{"compound": "monoclinic Ca2NiMnCm2O8", "space_group": "Cm, No. 8", "method": "r²SCAN+U shifted to the HSE06 gap", "long-wavelength refractive index": 2.26, "ε_inf": 5.11, "n(589 nm)": 2.39, "long-wavelength birefringence": 0.059, "refractive-index anisotropy at 589 nm": 0.114, "reciprocal dispersive power": 9.8}